First-principles data

Ni2Co2Fe3 (Cm, no. 8), +3% (010) biaxial strain by MACE-MPA-0 (machine-learned potential) -> E_strain 20.25 meV/atom, average in-plane stress (tensile positive) 8.753 GPa
In2AuNi (P2/m, no. 10), +0.75% (100) biaxial strain by PBEsol (remark: doubtful) -> E_strain 0.576 meV/atom